crystal & case & method & remark & initial-state part of the Hf 4f7/2 shift (relative to Hf bonded to 4 Br in gaseous HfBr4) [eV] \\
\hline
a-Si3N4 with 4.3 NH2/nm² and 4.3 NH/nm² & Hf atom (in Br3Hf; bonded to 3 Br, and to 2 N of the surface) of reacted HfBr4 (split into Br3Hf (on N) and Br (on Si)), coverage 0.86 × 10¹⁴ cm⁻² & r2SCAN ΔSCF on r2SCAN+rVV10 geometries & not checked against measurements; one small patch, and a learned potential made the glass; the surface is metastable, as it has a lower form; other products may be lower; less sure for a transition metal in a compound & -1.77 \\